Calculated properties

amorphous In-Ga-Zn oxide (In:Ga:Zn = 2:1:3), O atom (bonded to 1 In, 1 Ga and 2 Zn; to 1 Ga and 2 Zn without the defect; 3.08 Å from the defect) at an O vacancy (charge 0; the missing O was bonded to 1 Ga and 2 Zn; nearest metals Ga at 1.4 Å, Zn at 1.5 Å, Zn at 2.1 Å, Zn at 3.1 Å and In at 3.5 Å); HSE06 on r2SCAN geometries (remark: such values missed their lab check; a learned potential made the glass); ¹⁷O quadrupole coupling C_Q (eQV_zz/h): 3.63 MHz
outward diffusion of B at the Si-terminated hexagonal MoSi2(10-11) surface, 1.4 B atoms/nm², from its most stable site 2.15 to 4.3 Å deep to that up to 2.15 Å deep; rev-vdW-DF2 (remark: not checked against measurements; the saddle leads to a state with a displaced host atom; not the effective barrier, as the route passes a lower minimum that would trap the atom); energy of the saddle point relative to the starting site, without zero-point energy: 0.48 eV
a-In-Zn-O (cation ratio In:Zn = 1:3), In atom (neighbours O at 2.10, 2.19, 2.20, 2.21 and 2.37 Å; nearest metal Zn at 3.02 Å; 2.1 Å from the defect) at an O vacancy holding one H (charge 0; as H on metal; the missing O was bonded to 1 In and 3 Zn; nearest metals Zn at 1.6 Å, In at 2.1 Å, Zn at 2.1 Å, Zn at 2.1 Å and Zn at 3.1 Å); r2SCAN (remark: a learned potential made the glass; it may ionize in a larger cell; this form is never the stable one in HSE06); s-like net spin within the atom's PAW radius: 0.029 electrons; p-orbital spin population in the atom's PAW sphere: 0.021 electrons; nd↑ − nd↓ in the atom's PAW sphere: 0.005 electrons
second transition state in the aqueous cleavage of the Si-O bond of Si(OH)2-O in the ring Si(OH)2O(SiH2O)3 (a cluster model of SiO2) by H2PO4⁻, 3 further explicit waters, etchant at 1 mol/L, associative path; at this point: H transfer; B3LYP-D4/C-PCM; Si–O distance to the leaving group: 1.878 angstrom; magnitude of the imaginary vibrational frequency: 536 cm^-1
a-HfO₂ with 6.7 OH per nm², modified by swapping OH for F at 6.7 per nm², recoil ejection of HfF from the surface, kick along the outward normal to the group HfF as a whole, which has 2 Hf-O and 3 Hf-F bonds to the surface and whose Hf lies 1.90 Å below the highest atom, 1.19 nm² cell at 0 K, one trajectory after a recoil of 16.91 eV, the departing fragment being the kicked atoms with any ligands that hung on them, less any that have broken away; r2SCAN molecular dynamics (remark: a learned potential made the glass); force pulling the departing fragment back at t = 14.26 fs: 5.97 eV/Å; force pulling the departing fragment back at t = 26.52 fs: 8.28 eV/Å; force pulling the departing fragment back at t = 42.92 fs: 8.77 eV/Å; force pulling the departing fragment back at t = 66.58 fs: 4.54 eV/Å; force pulling the departing fragment back at t = 95.23 fs: 2.04 eV/Å; force pulling the departing fragment back at t = 133.89 fs: 1.91 eV/Å
a-In-Ga-O (cation ratio In:Ga = 1:2), O atom (bonded to 1 In and 2 Ga; 2.23 Å from the defect) at an O vacancy with one H 2.7 Å away (charge -1; as H on metal; the missing O was bonded to 1 In and 2 Ga; the metals nearest to the vacant site are Ga at 0.8 Å, In at 2.3 Å, Ga at 2.8 Å, Ga at 3.2 Å and Ga at 3.5 Å); r2SCAN (remark: such values missed their lab check; a learned potential made the glass; metals trap two of the electrons, and in HSE06 such forms are almost never as stable as charge +1); ¹⁷O quadrupole coupling C_Q (eQV_zz/h): 5.56 MHz; asymmetry parameter of the nuclear quadrupole interaction: 0.39
amorphous phase of In-Ga-Zn-O with 2:3:1 cation stoichiometry, O atom (of a hydroxyl; neighbours Ga at 2.03 Å (which has 6 O), Zn at 2.12 Å (5 O), In at 2.20 Å (6 O); H at 1.008 Å; 1.01 Å from the defect) at interstitial H (charge -1; as a hydroxyl; nearest metals Zn at 2.3 Å, Zn at 2.4 Å, In at 2.6 Å, Ga at 2.6 Å and Ga at 2.7 Å); HSE06 ΔSCF on r2SCAN geometries (remark: a learned potential made the glass; metals trap two of the electrons, and in HSE06 such forms are almost never as stable as charge +1; includes a lasting rearrangement of the glass; without the cell's charged background, about 0.2 eV higher per unit of positive charge); O 1s XPS binding energy shift vs. the mean over O atoms in the defect-free film: 0.65 eV
O diffusion along the coincidence interface of Cu(111) with O-terminated α-quartz SiO2(0001), matched at 4:1 surface cells, rotated by 0°, SiO2 strained by 2.8% and 2.8%; RPBE (remark: the same calculation in r2SCAN missed its lab check; an idealized interface; may depend on the cell's width); Q ∥ [12̄1] (incl. any defect formation): 0.89 eV; activation energy in the easiest direction minus the bulk value: 0.42 eV; effective boundary activation energy with segregation, Qgb + E_seg, minus the bulk activation energy (lowest-Q direction): -0.61 eV
4H-silicon carbide, carbon antisite on the silicon site neighboring a vanadium substitutional on silicon, 4H polytype, charge -1, spin 1, on the quasi-cubic site of Si and the quasi-cubic site of Si, about C1 symmetry; DD-PBE0 on HSE06 geometries; spin population summed over all C atoms: 0.05 electrons; spin population summed over all Si atoms: 0.13 electrons; spin population summed over all V atoms: 1.82 electrons
hydroxylated wurtzite ZnO(0001) (5.6 bridging OH/nm²), O atom (in C2H7O3Sn; bonded to C and Sn) of the adsorbed product of the step O-Sn(OMe)3* + H2O → O-Sn(OH)(OMe)2* + MeOH (earlier: Sn(OMe)4 monomer binds at O-H and loses OMe as MeOH), coverage 0.92 per nm²; r2SCAN ΔSCF on r2SCAN+rVV10 geometries (remark: its lab check passed, but had no case like this; the slab has an unscreened polarization field; the slab's own field lowers the top's lines by roughly 0.2 eV against the substrate's; the product may have lower forms); binding energy Eb of the oxygen 1s level with respect to the vacuum level of the surface without adsorbates (calibrated to one measured line): 534.25 eV; O 1s core-level shift with respect to the substrate line: 0.97 eV; initial-state contribution to the substrate-referenced oxygen 1s binding-energy shift: -0.07 eV
complexation of aqueous Sn(C₃H₂O₄)(OH)₂(H₂O)₂ by C₃H₄O₄ to form Sn(C₃H₂O₄)₂(H₂O)₂ plus 2 H₂O, ligand, in any protonation state: malonate; LC-ωPBE-D3(BJ)/SMD//B3LYP-D4 with no outer waters (remark: not checked against measurements, and ωB97M-V/SMD's mean absolute error on binding constants is 9.3 log units); log K at 25 °C: 2.1
HfSiO4 (I41/amd), Gd on Hf's site; r2SCAN with HSE06 band edges + a polaron self-interaction correction (remark: this method missed its lab check on levels); E_ZPL (electron capture, initial charge 0): 6.40 eV; Franck–Condon shift for electron capture at charge 0: 1.07 eV; mean phonon energy of the q → q − 1 electron-capture transition with q = 0: 74 meV; lower-bound estimate of the Huang–Rhys parameter S for electron trapping in charge state 0: 14.6; classical nonradiative multiphonon (NMP) barrier for electron capture in charge state 0: 6.60 eV; FWHM at 300 K of the luminescence from electron capture by a centre of charge 0: 0.70 eV
gaseous SOF, name: fluorooxosulfur; G0W0@ωB97X-D3(BJ)//ωB97X-D3(BJ) (remark: not checked against measurements); negative of the energy of occupied level 7 relative to vacuum, counted from the highest, degenerate levels grouped: 15.4 eV; negative of the energy of occupied level 8 relative to vacuum, counted from the highest, degenerate levels grouped: 17.2 eV; negative of the energy of occupied level 9 relative to vacuum, counted from the highest, degenerate levels grouped: 17.6 eV; negative of the energy of occupied level 10 relative to vacuum, counted from the highest, degenerate levels grouped: 17.9 eV; negative of the energy of occupied level 11 relative to vacuum, counted from the highest, degenerate levels grouped: 18.3 eV; negative of the energy of occupied level 12 relative to vacuum, counted from the highest, degenerate levels grouped: 22.3 eV
alpha-alumina, zinc substitutional on aluminum, net spin 2 μB at charge +1 and 1 μB at charge 0; HISS (remark: this method missed its lab check); charge-state transition level (+/0) referenced to the VBM: 1.00 eV; charge-state transition level (+/0) under the CBM: 8.44 eV
single O vacancy near where Al₂O₃ meets the Ga-terminated (001) face of GaAs, 0.1 Å into the amorphous Al2O3 from interface 2, the lower cation-terminated (001) face of GaAs against Al2O3, at a site bonded to 1 Al + 2 Ga; HISS (remark: one site in one model; the same calculation in HSE06 missed its lab check); effective correlation energy U for defect charge q = 0: 2.19 eV; effective correlation energy U for defect charge q = -1: -0.26 eV
otherwise clean Si0.25Ge0.75(001)-2×1, band of the bend of SiH bonded to three Ge (2 modes per cell) at the reacting site before the step H* + H* → H2(g) (at neighbouring atoms of two dimers in one row (Si-H and Si-H)), 2.5 nm² cell; rev-vdW-DF2; ω_harm (intensity-weighted mean): 572 cm^-1
gas-phase reaction MoCp2 + B(OH)(OSiH3)2 → MoH(OB(OSiH3)2)Cp2, second reactant: a molecular model of boron's hydroxyl; surface modeled: silica; ωB97M-V//ωB97X-D3(BJ); ratio of the Eckart tunneling-corrected to the uncorrected rate constant at 100 °C (highest TS, singlet pathway): 3.7; ratio of the Eckart tunneling-corrected to the uncorrected rate constant at 200 °C (highest TS, singlet pathway): 2.2; ratio of the Eckart tunneling-corrected to the uncorrected rate constant at 300 °C (highest TS, singlet pathway): 1.7; ratio of the Eckart tunneling-corrected to the uncorrected rate constant at 400 °C (highest TS, singlet pathway): 1.4
bare (110)-oriented tantalum surface, B atom (in BCl; bonded to Cl, and to 4 Ta of the surface) of reacted BCl3 (split into BCl (on Ta) and 2 × Cl (on Ta)), coverage 0.81 per nm²; PBEsol ΔSCF on r2SCAN+rVV10 geometries (remark: not checked against measurements; other products may be lower); work-function-corrected B 1s binding energy shift vs. B with 3 bonded Cl neighbours in BCl₃ vapour (Φ of the adsorbate-free surface added): -6.57 eV
bare Ir(111), N atom (in C2H5N; bonded to 2 C, and to 2 Ir of the surface) of the adsorbed product of the step NMe2* → MeN=CH2* + H* (earlier: NMe2 is adsorbed alone), coverage 0.98 per nm²; r2SCAN+rVV10 (remark: the product may have lower forms); bond length d(N-C): 1.46 angstrom; shortest N–Ir_surf bond distance: 2.08 angstrom; longest N–Ir(surf) bond length: 2.10 angstrom; z coordinate relative to the highest non-hydrogen atom of the slab without adsorbate: 1.7 angstrom
fcc platinum, vacancy-assisted diffusion of substitutional nickel on platinum sites, path: the lowest for long-range travel; PBEsol (remark: a rival form or path lies close; a doubtful electronic state; this method missed its lab check); diffusion barrier at -1.5% volume change under isotropic (hydrostatic) strain: 1.304 eV; diffusion barrier at +1.5% volume change under isotropic (hydrostatic) strain: 1.204 eV; minimum hopping barrier among orientations at ε_biaxial = -2% in the (111) plane: 1.258 eV; minimum hopping barrier among orientations at ε_biaxial = +2% in the (111) plane: 1.129 eV; Em under [100] uniaxial stress at -1% strain (most favourable orientation): 1.220 eV; Em under [100] uniaxial stress at +1% strain (most favourable orientation): 1.167 eV
Al₂SbAs (P4̄m2), sulfur substitutional on arsenic, an ordered alloy; r2SCAN+rVV10 with HSE06 band edges + a hydrogenic model with r2SCAN's band mass (remark: spin-orbit coupling matters here, and is left out; this method missed its lab check); charge-state transition level (+/0) referenced to the VBM: 1.31 eV; charge-state transition level (+/0) under the CBM: 0.02 eV
polar orthorhombic (Pca21) Hf₀.₅Zr₀.₅O₂ with La on 6.25% of the cation sites and Ta on 6.25% of the cation sites, (001) film at 0% biaxial strain, one quasi-random Hf14Zr14La2Ta2O64 cell, uniform polarization reversal through the tetragonal structure; r2SCAN+rVV10 (remark: not checked against measurements); end-point energy difference of the switching path (final minus initial) at fixed dopant arrangement: -7.3 meV per formula unit; ½ΔP on switching, c-axis component: 50.9 μC/cm²
a-Ga-Zn-O (cation ratio Ga:Zn = 5:1), O atom (bonded to 3 Ga at 1.80 to 2.07 Å), defect-free, quenched sample 5; r2SCAN (remark: such values missed their lab check; a learned potential made the glass); ¹⁷O quadrupole coupling C_Q (eQV_zz/h): 4.82 MHz; asymmetry parameter of the nuclear quadrupole interaction: 0.69
MgO (Fm-3m), interstitial O, net spin 1 μB at charge +1 and 0 μB at charge 0; DD-r2SCAN (remark: from an extrapolated curve; such barriers missed their lab check, and real ones can be far lower); classical hole capture barrier at charge 0 from the configuration coordinate diagram: 0.00 eV